4H-silicon carbide, Si-site P neighboring a C-site vacancy, in its lowest form at each charge; HSE06 (remark: not checked against measurements); relaxation volume (charge -1, Fermi level at the valence band top) -2.3 Å³; relaxation volume (charge -1, Fermi level at the conduction band bottom) -2.7 Å³; slope of the formation energy with tensile biaxial strain in the (001) plane (charge -1, Fermi level at the valence band top) 144 meV/%; slope of the formation energy with tensile strain under uniaxial stress along [100] (charge -1, Fermi level at the valence band top, minimum over orientations) -73 meV/%; slope of the formation energy with tensile strain under uniaxial stress along [100] (charge -1, Fermi level at the valence band top, maximum over orientations) 180 meV/%
polar orthorhombic hafnia [#29], Hf-site vacancy neighboring an interstitial H atom, in its lowest form at each charge; r2SCAN (remark: not checked against measurements); relaxation volume (charge -1, Fermi level at the valence band top) 4.6 Å³; relaxation volume (charge -1, Fermi level at the conduction band bottom) 2.8 Å³; slope of the formation energy with tensile biaxial strain in the (001) plane (charge -1, Fermi level at the valence band top) 3 meV/%; slope of the formation energy with tensile strain under uniaxial stress along [100] (charge -1, Fermi level at the valence band top) 67 meV/%
diamond cubic silicon [#227], interstitial H atom neighboring an interstitial O atom, in its lowest form at each charge; r2SCAN; relaxation volume (charge -1, Fermi level at the valence band top) 11.8 Å³; relaxation volume (charge -1, Fermi level at the conduction band bottom) 14.6 Å³; slope of the formation energy with tensile biaxial strain in the (001) plane (charge -1, Fermi level at the valence band top) -90 meV/%; slope of the formation energy with tensile strain under uniaxial stress along [110] (charge -1, Fermi level at the valence band top, minimum over orientations) -75 meV/%; slope of the formation energy with tensile strain under uniaxial stress along [110] (charge -1, Fermi level at the valence band top, maximum over orientations) -9 meV/%